r2SCAN+rVV10 gives tetragonal sodium zirconium chloride(101) in P4₂/mnm an ionization energy of 7.03 eV.

r²SCAN gives orthorhombic O7 Pt2 Sc2(001) in Imma an ionization energy of 5.72 eV.

r²SCAN predicts that the (10-2) surface of β-SO3 in P21/c has an ionization energy of 9.86 eV.

r²SCAN predicts that orthorhombic Al1 At1 Te1(010) in Pnma has an ionization energy of 5.50 eV.